Simulation summary

Q: What does r²SCAN give for Cu at the Σ13 (510)[001] symmetric tilt grain boundary in bcc Mo (solute swapped for a Mo atom 1.3 Å from the plane of the boundary, one per 0.76 nm² of boundary area) (remark: this method missed its lab check)?
A: The solute binding energy relative to a substitutional site in bulk Mo, negative if bound is -0.94 eV.

Q: What does r²SCAN give for Re at the coincidence-site interface joining Mo(110) to TiN(001) (solute on the most compressed Mo site, one per 0.84 nm², 12:10 cell match, 26.2° rotation, TiN strain -1.9% and -4.1%) (remark: not checked against measurements; an idealized interface, with no sites tried inside the TiN)?
A: The solute binding energy relative to a substitutional site in bulk Mo, negative if bound is -0.20 eV.